First-principles data

1. bare Cu(111), reaction AlMe2(OiPr) → C5H12AlO* + H* (by C-H scission; AlMe2(OiPr) = isopropoxodimethylaluminium) at a full inhibitor layer of acetylacetone (enol) (bound by Hacac → C5H7O2* + ½ H2; 2.7 per nm²), 1.48 nm² cell: r²SCAN+rVV10 (remark: the inhibitors move aside, over an unknown barrier) Bader charge of the reacting Cu atom at the transition state 0.19 e, Bader charge of the reacting C atom at the transition state -0.92 e, Bader charge of the reacting H atom at the transition state -0.12 e